DFT results

| formula | space group | system | method | remark | electron affinity [eV] |
|---|---|---|---|---|---|
| (100)-oriented Pb$_{2}$SnSSe$_{2}$ surface | Imm2, No. 44 | 8.5-Å-thick slab | vdW-DF | - | 3.39 |
| (001)-oriented scheelite DyVO$_{4}$ surface | - | 5.6-Å-thick slab | DFT-r2SCAN | doubtful: the cell isn't fully relaxed | 5.24 |
| (11$\bar{2}$0)-oriented AgCrTe$_{2}$ surface | R$\bar{3}$m, No. 166 | 7.9-Å-thick slab | MGGAC | - | 5.17 |
| (100)-oriented KNa$_{2}$CrO$_{4}$ surface | I$\bar{4}$2m, No. 121 | 5.7-Å-thick slab | DFT-r2SCAN | - | 3.20 |
| (100)-oriented Mg$_{2}$HfO$_{4}$ surface | C2/m, No. 12 | 15.8-Å-thick slab | DFT-HSE06 | - | 1.76 |
| (11$\bar{2}$0)-oriented InGa$_{4}$As$_{3}$Sb$_{2}$ surface | R3m, No. 160 | 6.3-Å-thick slab | DFT-PBEsol | - | 4.70 |
| Ca$_{2}$CdI$_{6}$ | C2/m, No. 12 | nanosheet, layer count 1 | TASK | - | 3.08 |
| Mo$_{2}$SeTe$_{3}$ | C2/m, No. 12 | nanosheet, thickness of 2 layers | vdW-DF-C09 | - | 4.21 |
| Cd2Hg2SSe3 | P3m1 | (11-20) surface, 8.6 Å film | DFT (LDA) | - | 4.68 |
| (001)-oriented Sr$_{2}$CuP$_{2}$O$_{8}$ surface | C2/m, No. 12 | 12.6-Å-thick slab | DFT-r2SCAN | not the ground state | 4.48 |
| (010)-oriented InGa$_{3}$N$_{2}$As$_{2}$ surface | Cm, No. 8 | 7.2-Å-thick slab | DFT-PBEsol | - | 4.45 |
| GaAlP2 | C2/m | (100) surface, 19.3 Å film | DFT (LDA) | - | 4.26 |